[r2SCAN] Ge migration along the Σ9 (221)[1-10] symmetrical tilt grain boundary in fcc Al (remark: this method missed its lab check): segregation energy from its most stable site in bulk Al (negative if bound) = -0.33 eV